With r2SCAN, we obtain for a carbon-for-oxygen substitution adjacent to a molybdenum-for-indium substitution in bixbyite In$_{2}$O$_{3}$ (remark: a level of C_O–Mo_In may be missing) a (3+/+) thermodynamic transition level above the valence band edge of 1.03 eV.